DFT results

[DFT-PBEsol] Sr2NbTiO6 in P4/mmm, at 8 GPa: average volume per atom = 12 Å³ per atom